DFT results

With DFT (PBEsol), we obtain for Ag5CuGaSn (Pmm2) a density of states within about 0.2 eV of the Fermi level of 0.273 states/eV per atom.
Calculations on Hf$_3$Si$_3$N$_8$ (P$\bar{6}$) (in the unit cell of Ge$_3$Si$_3$N$_8$) with DFT (PBE) (remark: without LO-TO splitting) yield a top optical phonon of 1033 cm-1.